SnPTe<sub>3</sub> (P2<sub>1</sub>/m, No. 11) | DFT (PBEsol) | density of states within about 0.2 eV of the Fermi energy 0.380 states/eV per atom
Cu2ZnGeTe4 (Ama2), -0.75% uniaxial strain along [010] | DFT (PBEsol) | atomic volume 27 Å³ per atom